DFT results

DFT-PBEsol predicts that Ti4RhAg in P4/mmm (remark: without LO-TO splitting) has a top zone-centre optical mode of 329 cm-1.